DFT results

crystal & symmetry & theory & result \\
\hline
CsY3HfZr4N9 & P3m1 & r²SCAN+rVV10 & density 7.13 g/cm³; cohesion energy 6.73 eV per atom; DOS(E$_F$) 0.188 per eV per atom \\
InYSe$_2$ & R-3m, rhombohedral & r²SCAN+rVV10 & static permittivity ε$_s$ in the screened Coulomb potential of a point charge 29.4 \\